1. InGaZnO₄ quenched into the amorphous state at 3 K ps⁻¹, Zn atom (neighbours O at 1.93, 1.94 and 1.97 Å; H at 1.69 Å; nearest metal Zn at 2.79 Å; 1.69 Å from the defect) at an O vacancy holding one H (charge +1; as H on metal; the missing O was bonded to 1 In, 1 Ga and 1 Zn; nearest metals In at 1.7 Å, Ga at 2.1 Å, Zn at 2.2 Å, Zn at 2.8 Å and Ga at 3.0 Å): LAK ΔSCF on r2SCAN geometries (remark: not checked against measurements; a learned potential made the glass; without the cell's charged background, about 0.2 eV higher per unit of positive charge) Zn 2p core-level shift (CLS) from the mean Zn binding energy in the pristine film 0.13 eV
2. amorphous ternary oxide containing indium and zinc in a mole ratio of 1 to 3, Zn atom (neighbours O at 1.88, 1.90 and 2.39 Å; H at 1.75 Å; nearest metal Zn at 2.70 Å; 1.75 Å from the defect) at an O vacancy holding one H (charge +1; as H on metal; the missing O was bonded to 2 In and 2 Zn; nearest metals In at 2.1 Å, Zn at 2.2 Å, In at 2.5 Å, Zn at 2.7 Å and Zn at 2.7 Å): LAK ΔSCF on r2SCAN geometries (remark: not checked against measurements; a learned potential made the glass; without the cell's charged background, about 0.2 eV higher per unit of positive charge) Zn 2p core-level shift (CLS) from the mean Zn binding energy in the pristine film 1.06 eV
3. wurtzite zinc oxide (space group #186), F–vacancy defect pair (F_O–V_Zn), charge -1, atom: Zn with 3 O at 1.93 to 1.95 Å and 1 F at 2.04 Å, 2.0 Å from the defect: r2SCAN ΔSCF (remark: such values missed their lab check, which had only other elements) Zn 2p binding energy shift with respect to the pristine bulk 0.17 eV, Zn 2p BE shift due to initial-state effects, relative to the perfect lattice 0.04 eV, screening contribution to the Zn 2p binding-energy shift with respect to the pristine crystal 0.13 eV